Compound & Symmetry & System & Method & Mean density of states in a window of roughly ±0.4 eV centred on EF [states/eV per atom] \\
\hline
monoclinic Cu₃Ag₂Pd₄ & C2/m, #12 & neutral H interstitial (Hᵢ), 36-atom supercell & GGA-PBEsol & 0.511 \\
rhombohedral AlGa₄AsSb₄ & R3m, #160 & Ge incorporated on the Ga sublattice (Ge_Ga) (site 4 of 4), 25% Ge substitution & LAK & 0.200 \\
tetragonal Ga₂AuSe₄ & P4̄2m, #111 & Si incorporated on the Ga sublattice (Si_Ga), 1-in-8 replacement & HSE & 0.369 \\
hexagonal ZnTi₃N₂ & P6₃/mmc, #194 & neutral N vacancy defect (Vac_N), 48-atom supercell & HSE12s & 0.418 \\